CaBiBO4 in C2/m by r2SCAN => lowest optical phonon frequency at Γ (imaginary shown as negative) 29.77 cm⁻¹, mean clamped-ion dielectric constant 3.856, static refractive index n(0) averaged over directions 1.964
LaSiAl3 in I4mm by OFR2 => cell volume per atom 19.9 Å3/atom